Simulation summary

Crystal  Symmetry  System  Theory  Remark  Quadrupole coupling eQVzz/h of ⁹¹Zr [MHz]
monoclinic zirconia  P2_1/c, #14  V(O), charge -1, spin 1/2, on the O site with 4 Zr at a mean 2.21 Å, about C1 symmetry, nucleus: Zr with 6 O at 2.10 to 2.29 Å, with the most spin  DD-PBE0 on HSE06 geometries  not checked against measurements  -28.8